DFT results

Task: estimate the r2SCAN result for Ru2Tm5 [#15].
Answer: N_5d(E_F) of Tm in states/(eV·Tm atom) 0.68 and N_4d(E_F) of Ru in states/(eV·Ru atom) 0.29

Task: estimate the r2SCAN result for ScZr2Ni3Al3 [Amm2].
Answer: N_3d(E_F) of Sc in states/(eV·Sc atom) 0.50, N_4d(E_F) of Zr in states/(eV·Zr atom) 0.65, N_3d(E_F) of Ni in states/(eV·Ni atom) 0.33 and N_3p(E_F) of Al in states/(eV·Al atom) 0.33

Q: What does r²SCAN+rVV10 give for Bi2AgSbTe4 [#10]?
A: The N_5p(E_F) of Te in states/(eV·Te atom) is 0.20.

Q: What does r2SCAN give for AlNd2Ge6 [#12]?
A: The N_5d(E_F) of Nd in states/(eV·Nd atom) is 0.41, the N_3p(E_F) of Al in states/(eV·Al atom) is 0.065, the N_4s(E_F) of Ge in states/(eV·Ge atom) is 0.043 and the N_4p(E_F) of Ge in states/(eV·Ge atom) is 0.15.